Calculated properties

* orthorhombic Mg$_{2}$BaSeS$_{2}$ [Immm, No. 71]: TASK calculated min. direct gap 3.362 eV
* trigonal Pt$_{2}$LaSrAs$_{2}$ [P$\bar{3}$m1, No. 164]: PET-OMat-S (machine-learned potential) K$_{0}$ 83 GPa
* lithium aluminum selenide [I-42d, tetragonal]: LDA mean atomic volume 22.3 Å3/atom
* tetragonal PbHf$_{4}$SiAs$_{6}$ [I$\bar{4}$2m, No. 121]: PBEsol stiffness matrix element C33 227.9 GPa, stiffness matrix element C44 28.99 GPa, Poisson's ratio (Hill) 0.311, polycrystalline longitudinal sound velocity 4.263 km s⁻¹, transverse sound velocity v$_{t}$ of the polycrystalline aggregate 2.231 km s⁻¹, Debye temperature from elastic constants 278.4 K
* orthorhombic Ni$_{2}$ZrHf [Amm2, No. 38]: revTPSS near-Fermi-level density of states (DOS, window half-width ≈ 0.2 eV) 0.662 states/eV per atom, average Fermi velocity 3.179 10⁵ m/s
* trigonal Mg$_{5}$SrSb$_{4}$ [P$\bar{3}$m1, No. 164]: PBEsol stiffness matrix element C13 23.33 GPa, stiffness matrix element C33 74.00 GPa, stiffness matrix element C44 19.45 GPa, Poisson's ratio (Hill) 0.292, polycrystalline longitudinal sound velocity 4.117 km s⁻¹, transverse sound velocity v$_{t}$ of the polycrystalline aggregate 2.232 km s⁻¹
* monoclinic Sr$_{2}$ZnAsBi [P2$_{1}$/m, No. 11]: PBEsol (remark: doubtful: the gap is so narrow that the bands may be crossed or inverted) calculated band-gap energy 0.08 eV
* tetragonal ZnSr$_{2}$Ba [P4/mmm, No. 123]: MACE-MPA-0 (machine-learned potential) Voigt–Reuss–Hill shear modulus 10.35 GPa, E$_{VRH}$ 25.97 GPa, stiffness matrix element C11 39.94 GPa, stiffness matrix element C12 4.72 GPa, stiffness matrix element C13 10.84 GPa, stiffness matrix element C33 27.15 GPa
* orthorhombic MoTa [Cmme, No. 67]: r2SCAN electron-phonon resistivity at 300 K 7.8 μΩ cm
* rhombohedral Ge$_{4}$SnTe$_{5}$ [R$\bar{3}$m, No. 166]: HSE06 calculated band-gap energy 0.32 eV
* Cs2RbWO3F3 [R3]: r2SCAN conduction-band effective mass 3.30 m_0
* AuB [P4/nmm], on the lattice of IrB: PBEsol (remark: doubtful) average Fermi velocity 6.104 10⁵ m/s
* tetragonal BiPb$_{2}$Sr [P4/mmm, No. 123], +1.6% biaxial strain in the (110) plane, other dimensions held: LDA average Fermi velocity 6.267 10⁵ m/s, strain energy 4.893 meV per atom, avg. in-plane stress (+ = tension) 1.616 GPa
* tetragonal Bi$_{2}$K$_{2}$O$_{2}$SSe [P4mm, No. 99]: HSE06+D3(BJ) calculated min. direct gap 1.838 eV, directionally averaged hole effective mass (harmonic mean) 0.946 m_0
* cubic AgLa$_{2}$Mg [Fm$\bar{3}$m, No. 225]: PBEsol mean atomic volume 28.1 Å3/atom
* tetragonal Hf$_{4}$InN$_{4}$ [I4/m, No. 87]: r2SCAN formation energy from the elements -1.37 eV/atom
* Cd2HgS2Te [Imm2]: Stillinger-Weber (force field) K$_{0}$ 55 GPa
* rhombohedral W$_{6}$Ti [R$\bar{3}$m, No. 166]: LDA near-Fermi-level density of states (DOS, window half-width ≈ 0.2 eV) 0.410 states/eV per atom
* cubic IrTiLiSi [F$\bar{4}$3m, No. 216]: LDA mean atomic volume 12.8 Å3/atom
* Cd5MgS4Te2 [P3m1]: HISS calculated band-gap energy 1.11 eV
* tetragonal Al$_{3}$NiCoRu [P4mm, No. 99], +2% biaxial strain in the (110) plane: HSE03 near-Fermi-level density of states (DOS, window half-width ≈ 0.2 eV) 0.227 states/eV per atom, strain energy 11.96 meV per atom, avg. in-plane stress (+ = tension) 7.542 GPa
* rhombohedral AlInO$_{3}$ [R$\bar{3}$, No. 148], on the lattice of GaAlO3: r2SCAN calculated band-gap energy 4.44 eV
* cubic NiInSb [F$\bar{4}$3m, No. 216]: HSE06 calculated band-gap energy 0.00 eV
* hexagonal Zn$_{4}$RhIrSi$_{2}$ [P$\bar{6}$m2, No. 187]: PET-OMAD-S (machine-learned potential) lowest zone-centre optic mode frequency (negative when imaginary) 76.32 cm-1
* rhombohedral PbGeSi$_{3}$ [R3m, No. 160]: PET-OMat-S (machine-learned potential) Voigt–Reuss–Hill shear modulus 32.09 GPa, E$_{VRH}$ 81.06 GPa, stiffness matrix element C11 102.6 GPa, stiffness matrix element C12 34.65 GPa, stiffness matrix element C13 30.05 GPa, stiffness matrix element C33 118.7 GPa
* cubic SnMg [Pm$\bar{3}$m, No. 221]: HSE03 (remark: doubtful) average Fermi velocity 15.23 10⁵ m/s
* tetragonal Mo$_{3}$Ta$_{2}$Ti [P4/mmm, No. 123]: EAM (force field) mean atomic volume 16.6 Å3/atom
* rhombohedral PbLiSeI [R3m, No. 160]: PBE0 calculated band-gap energy 2.81 eV
* hexagonal NiHfP [P6$_{3}$/mmc, No. 194]: r2SCAN lattice parameter a 3.704 Å, cell length c 7.242 Å, theoretical density 10.35 g cm⁻³, average distance from each atom to its closest neighbor 2.359 Å
* cubic AlNiCoTi [F$\bar{4}$3m, No. 216]: EAM (force field) (remark: without LO-TO splitting) highest optical phonon frequency at Γ 265 cm-1
* monoclinic WTiZrSi$_{6}$ [P2, No. 3]: PBEsol (remark: without LO-TO splitting) highest optical phonon frequency at Γ 411 cm-1
* orthorhombic In$_{6}$P$_{5}$As [C222, No. 21]: vdW-DF2 (remark: doubtful: it includes the strain energy of another functional's geometry) formation energy from the elements -0.18 eV/atom